Simulation summary

Within MACE-MPA-0+D3(BJ) (machine-learned potential), TlO (space group I4/mmm) is found to have a formation energy from the elements of -0.73 eV per atom. Within hybrid DFT (HSE06), BaAu2GeTe4 (space group I222) is found to have a formation energy from the elements of -0.62 eV per atom. Within SevenNet-0 (machine-learned potential), ordered In0.6Ga0.4As0.4P0.6 (space group R3m) is found to have a formation energy from the elements of -0.25 eV per atom. YZr2NbO8 (space group I-4) was studied in hybrid DFT (HSE06), where its formation energy from the elements equals -3.40 eV per atom. MgYNO (space group P4/mmm) was studied in LAK, where its formation energy from the elements equals -2.27 eV per atom. NaSbW2O8 (space group I-4) was studied in MS-B86bl, where its formation energy from the elements equals -1.75 eV per atom. Within DFT-LDA, KNaAl2Si2 (space group P4mm) is found to have a formation energy from the elements of -0.12 eV per atom. Within r²SCAN+SOC, ordered SrCdSi0.25Ge0.75 (space group I4mm) is found to have a formation energy from the elements of -0.50 eV per atom. Within optB88-vdW, BaZn3In (space group I4mm) is found to have a formation energy from the elements of -0.27 eV per atom. Within r²SCAN+D3(BJ)+SOC, Mg2SeTe (space group I-42d) is found to have a formation energy from the elements of -1.23 eV per atom. ordered Sr0.5Ca1.5GeO4 (space group Pm) was studied in DFT (PBEsol), where its formation energy from the elements equals -2.51 eV per atom. Within r²SCAN+SOC, TaNbZn (space group P4/nmm) is found to have a formation energy from the elements of 0.12 eV per atom. Within PET-MAD-S 1.6+D3(BJ) (machine-learned potential), ordered Al2Se0.5S2.5 (space group Cm) is found to have a formation energy from the elements of -1.26 eV per atom. PbMg5Se6 (space group C2/m) was studied in r²SCAN+rVV10, where its formation energy from the elements equals -1.30 eV per atom. Within hybrid DFT (HSE06), Sc4SbS4 (space group I4/m) is found to have a formation energy from the elements of -1.85 eV per atom. Within r²SCAN+rVV10, LaTi2CoIr (space group Cmcm) is found to have a formation energy from the elements of -0.49 eV per atom. Within DFT (PBEsol), ordered Hf1.5Ti0.5BiP (space group P3m1) is found to have a formation energy from the elements of -0.87 eV per atom. InGa4N4Sb (space group Cm) was studied in PET-OMAD-S (machine-learned potential), where its formation energy from the elements equals -0.19 eV per atom. Mo2NiGa (space group F-43m) was studied in DFT-LDA, where its formation energy from the elements equals 0.08 eV per atom. Within r²SCAN+rVV10, CuNiSn4 (space group P4/mmm) is found to have a formation energy from the elements of -0.04 eV per atom. K2PI5 (space group I4mm) was studied in mBEEF, where its formation energy from the elements equals -0.90 eV per atom. Cu3VSe3Te (space group R3m) was studied in vdW-DF-C09, where its formation energy from the elements equals -0.26 eV per atom. Within PET-OMat-S (machine-learned potential), ordered Zr2In0.5Al0.5 (space group P-6m2) is found to have a formation energy from the elements of -0.30 eV per atom. Within PET-MAD-S 1.6 (machine-learned potential), ordered Cd0.5Zn0.5S0.5Se0.5 (space group P6_3mc) is found to have a formation energy from the elements of -0.86 eV per atom.